La$_{4}$Pd$_{12}$Sn [Im-3m] | r²SCAN | elastic tensor component C$_{11}$: 149 GPa | elastic tensor component C$_{12}$: 104 GPa | elastic tensor component C$_{44}$: 17.1 GPa
Sc$_{4}$CoAu [C2/c] | r²SCAN | average volume per atom: 20.3 Å³/atom